r2SCAN meta-GGA gives a neutral Bi-on-Mg antisite in Na3Mg2BiO6 in C2/m (36-atom cell) a calculated largest energy gap near the Fermi level of 1.827 eV and a calculated E_gap (HOMO-LUMO) of 0.297 eV.
HSE12s predicts that a (110)-oriented surface of tetragonal Bi4Rh in P4/nbm, No. 125 (13.3 Å film) (remark: doubtful: it includes the strain energy of another functional's geometry) has a surface energy σ of 0.4 J/m2.
PET-OMat-S (machine-learned potential) predicts that a (101)-oriented surface of tetragonal Ni2SrGe2 in I4/mmm, No. 139 (15.3 Å film) has a surface energy σ of 0.9 J/m2.
r²SCAN+rVV10 predicts that a (10-10)-oriented surface of trigonal Al2MoTi3 in P-3m1, No. 164 (11.6 Å film) has a work function Φ of 4.0 eV.
r2SCAN meta-GGA gives Y substituting for Hf (10-fold site) in Hf2PtGa2 in C2/m (1 in 12) an energy of substitution of -0.2 eV.
DFT (PBEsol) predicts that a (010)-oriented surface of orthorhombic In3AsSb2 in Cmc2_1, No. 36 (9.3 Å film) (remark: doubtful) has a work function Φ of 4.3 eV.
r2SCAN meta-GGA gives Na_Sr in rhombohedral RhIr3Sr2 in R-3m, No. 166 (1 in 8) a mean density of states in a window of roughly ±0.4 eV centred on EF of 0.888 states/eV per atom.
HSE06 hybrid DFT predicts that a (010) film of Ba2PtAuAl4 (about 8 Å thick (on the ordered crystal's own axes), with In for the outermost Al) (remark: doubtful: this k-mesh is coarse for a metal) has a work function Φ of 3.7 eV.
DFT (PBEsol) gives a (101)-oriented surface of tetragonal PtV in P4/mmm, No. 123 (11.0 Å film) a surface energy σ of 2.5 J/m2.
DFT (PBEsol) predicts that a (001)-oriented surface of tetragonal MgS in P4_2/mnm, No. 136 (10.2 Å film) has a calculated band-gap energy of 3.1 eV.
rVV10 predicts that Nb substituting for Hf (site 1 of 3) in Hf3VS8 in P2/m (1 in 6) has a mean density of states in a window of roughly ±0.4 eV centred on EF of 0.397 states/eV per atom, a spin polarization near EF of 57.78 %, a net spin magnetic moment per cell of 2.318 Bohr magnetons and a largest atomic spin magnetic moment of 1.124 Bohr magnetons.
r²SCAN+D3(BJ) predicts that Ga_Zn in monoclinic In2ZnSr2 in C2/m, No. 12 (1 in 6) has an energy of substitution of -0.5 eV.
r2SCAN meta-GGA gives V_Cu^{×} (next to 12 Cu) in monoclinic Cu5Ru in C2/m, No. 12 (30-atom cell, Ru-rich) a formation energy E_f of 1.2 eV.
MVS predicts that As_In^{×} (site 1 of 3) in monoclinic ordered InAs0.6Sb0.4 in C2/m, No. 12 (30-atom cell) has a mean density of states in a window of roughly ±0.4 eV centred on EF of 0.401 states/eV per atom.
DFT (PBEsol) gives Ni_i^{×} in triclinic NiMg11Sr in P-1, No. 2 (26-atom cell) a mean density of states in a window of roughly ±0.4 eV centred on EF of 0.493 states/eV per atom.
PET-OMat-S (machine-learned potential) predicts that orthorhombic In2Ga2NiLu3Ge in Amm2, No. 38 has a GH of 49.70 GPa, a Young's modulus E in the Hill approximation of 122.8 GPa, a highest zone-center phonon frequency of the computed cell of 198.4 cm^-1, a mixing energy relative to Lu3NiGa2Ge3 and Lu3NiGa2In3 in the P-62m structure of 3.525 meV per atom, a Poisson's ratio (Voigt–Reuss–Hill average) of 0.236 and a polycrystalline longitudinal sound velocity of 3.913 km/s.
r2SCAN meta-GGA predicts that a (100)-oriented surface of orthorhombic In3Sr2 in Fdd2, No. 43 (11.3 Å film) has a work function Φ of 3.1 eV.
r2SCAN meta-GGA gives trigonal SnCaTeO6 in P312, No. 149 a cell volume per atom of 13 Å³/atom.
rev-vdW-DF2 predicts that a (101)-oriented surface of tetragonal Rh3Si in I4/mcm, No. 140 (8.6 Å film) (remark: doubtful: it includes the strain energy of another functional's geometry) has a surface energy σ of 2.3 J/m2.
r²SCAN+rVV10 gives V_Li^{×} in cubic LiCsSeO4 in F-43m, No. 216 (56-atom cell, from the pure elements) a formation energy E_f of 5.8 eV.
DFT (PBEsol) predicts that the (110) surface of MnAgAl2 in P4/mmm (9.8 Å film) has a surface energy σ of 1.6 J/m2.
r²SCAN+rVV10 predicts that a (110)-oriented surface of post-perovskite MgSiO3 (10.3 Å film) has an E_vac − E_VBM of 6.3 eV.
HSE06 hybrid DFT gives tetragonal BiLuO4 in I4_1/a, No. 88 a formation energy per atom of -2.0 eV per atom.
SevenNet-0 (machine-learned potential) predicts that a (110)-oriented surface of tetragonal Mg3Sr4 in I4/mmm, No. 139 (8.6 Å film) has a surface energy σ of 0.2 J/m2.
DFT-LDA predicts that a 2D form of ZrHf4Se8Te2 has an E_vac − E_VBM of 5.3 eV.
r2SCAN meta-GGA predicts that In_Hg (site 3 of 4) in monoclinic Hg6SeTe5 in P2, No. 3 (1 in 12) has a cell parameter a of 7.885 Å, a b of 4.587 Å, a length of lattice vector c of 10.43 Å, an average distance from the impurity site to the 2 nearest atoms of 2.826 Å and a relative change in mean atomic volume of -2.430 %.
PET-MAD-S 1.6 (machine-learned potential) predicts that B_V^{×} in orthorhombic VTaB3 in Cmcm, No. 63 (50-atom cell, from the pure elements) has a formation energy E_f of 5.0 eV.
WC predicts that the (10-10) surface of Ti3Co2Al3 in P-62m (11.6 Å film) (remark: doubtful: it includes the strain energy of another functional's geometry) has a surface energy σ of 2.6 J/m2.
optB88-vdW predicts that monoclinic PbIn9Zr4Mg2 in Cm, No. 8 (middle pair) (remark: doubtful: it includes the strain energy of another functional's geometry) has an energy of the pair relative to the two isolated defects of -0.095 eV.
MACE-MPA-0 (machine-learned potential) gives a (010)-oriented surface of monoclinic NiFe5 in C2/m, No. 12 (7.3 Å film) (remark: not the ground state) a surface energy σ of 2.4 J/m2.
vdW-DF3-opt2 predicts that a (001) film of Au3Cu2 (about 13 Å thick ({111} on the underlying tetragonal axes), with Pd for the outermost Au) has a work function Φ of 5.0 eV.
r²SCANh predicts that Nb_Si in beta-Si3N4 (16.7% Nb) (remark: doubtful) has a net spin magnetic moment per cell of 0.500 Bohr magnetons.